DFT results

According to DD-PBE0 on HSE06 geometries, the Ni_La defect in A-type La2O3 (charge +1, spin 2, about Cs symmetry, nucleus: La with 7 O at 2.37 to 2.76 Å, 3.93 Å from the atom with the most spin, mean of 2 alike) (remark: hardly checked against measurements for such a metal; a lower, rearranged state exists; the isotropic part lacks core polarization) has an isotropic hyperfine constant a_iso of ¹³⁹La of 3.91 MHz and a b(¹³⁹La) (A∥ = a_iso + 2b) of 1.05 MHz.